Formula; Case; Functional; Remark; Result
amorphous In-Ga-Zn oxide (In:Ga:Zn = 3:2:1); O atom (bonded to 2 In and 1 Ga at 1.83 to 2.14 Å), defect-free, quenched sample 1; HSE06 on r2SCAN geometries; "such values missed their lab check; a learned potential made the glass"; quadrupole coupling C_Q of ¹⁷O 5.13 MHz
CH3CH2CH2 adsorbed at the Si-terminated (011) face of MnP-structured RhSi, with axes b < a < c; -; RPBE//rev-vdW-DF2; the same calculation in rev-vdW-DF2 missed its lab check; formation energy (against CH4(g) and H2(g)) 1.90 eV
H2O on Si(111) terminated by one OH group per surface Si atom; intact molecule, surface coverage 0.87 nm^-2; HSE06-D3//r2SCAN+rVV10; "not checked against measurements; an idealized termination"; adsorption energy (negative if bound) -0.79 eV
amorphous In-Ga-Zn oxide (In:Ga:Zn = 4:1:1); O atom (bonded to 2 In, 1 Ga and 1 Zn at 1.85 to 2.43 Å), defect-free, quenched sample 3; LAK on r2SCAN geometries; "such values missed their lab check; a learned potential made the glass"; quadrupole coupling C_Q of ¹⁷O 3.26 MHz
product complex of the gas-phase protolysis MoCp(CO)2(NO) + N2H4 → Mo(NH2NH)(CO)2(NO) + CpH; singlet state; ωB97X-D3(BJ); -; "Mo-C distance (bond that the reaction breaks) 2.46 Å; Mo-C Mayer bond order (bond that the reaction breaks) 0.86; H-N distance (bond that the reaction breaks) 3.03 Å; H-N Mayer bond order (bond that the reaction breaks) 0.00; Mo-N distance (bond that the reaction forms) 2.12 Å; Mo-N Mayer bond order (bond that the reaction forms) 1.17"
a-In–Ga–Zn–O with cation ratio In:Ga:Zn = 1:3:2; "Zn atom (bonded to 4 O; 3.71 Å from the defect) at interstitial H (charge -1; as a hydroxyl; nearest metals Ga at 2.4 Å, Ga at 2.5 Å, Zn at 2.6 Å, Zn at 2.7 Å and In at 2.8 Å)"; r2SCAN meta-GGA; "such values missed their lab check; a learned potential made the glass; metals trap two of the electrons, and in HSE06 such forms are almost never as stable as charge +1"; "quadrupole coupling C_Q of ⁶⁷Zn -16.0 MHz; field-gradient asymmetry η 0.53"
amorphous InGaZnO4 (a-InGaZnO4); "O atom (neighbours Zn at 1.96 Å (which has 4 O), Zn at 1.97 Å (4 O), In at 2.06 Å (4 O); 2.31 Å from the defect) at interstitial H (charge -1; as H on metal; nearest metals In at 1.8 Å, Zn at 2.0 Å, In at 2.2 Å, In at 2.7 Å and Zn at 2.8 Å)"; LAK ΔSCF on r2SCAN geometries; "not checked against measurements; a learned potential made the glass; usually not the lowest form at this charge; without the cell's charged background, about 0.2 eV higher per unit of positive charge"; core-level O 1s binding-energy shift (relative to its element's mean in the defect-free film) -0.87 eV
vanadium–yttrium neutral-atom pair in isolation; lowest-energy electronic solution found; scalar-relativistic r2SCAN; -; "energy of the next electron configuration found above the lowest (1.1 Å apart) 0.04 eV; energy of the next electron configuration found above the lowest (1.2 Å apart) 0.38 eV; energy of the next electron configuration found above the lowest (1.3 Å apart) 0.59 eV; energy of the next electron configuration found above the lowest (1.4 Å apart) 0.56 eV; energy of the next electron configuration found above the lowest (1.5 Å apart) 0.55 eV; energy of the next electron configuration found above the lowest (1.6 Å apart) 0.56 eV"